Calculated properties

* oxygen vacancy with 2 incorporated hydrogen atoms near the interface of amorphous HfO2 on amorphous SiO2, depth in a-SiO2 = 0.8 Å, relative to interface 1: HISS (remark: one site in one model; a nearby site is lower; a lower state of another sort isn't counted; the passivant doesn't stay bonded at the defect; an unsure charge correction; not checked against measurements) −ΔE for the capture of 2 free H atoms, EF at the VBM of a-HfO2 10.96 eV